Calculated properties

| Crystal | Symmetry | System | Functional | max. atomic spin moment m$_s$ [μ_B] |
|---|---|---|---|---|
| MnMgF$_4$(001) slab | C2/c, #15 | 3.6 Å film | HISS | 4.473 |
| potassium hexafluoroiridate(V) | R$\bar{3}$m, #166 | (11$\bar{2}$0) slab, 15.2 Å film | mBEEF | 1.325 |
| Al$_4$Ga$_3$InP$_8$ | R3m, #160 | neutral vacancy on the P sublattice (site 8 of 8), 48-atom cell | r²SCAN+rVV10 | 0.119 |
| V$_2$NiF$_{12}$ | P$\bar{1}$, #2 | atomically thin sheet, 1 layer | HISS | 1.812 |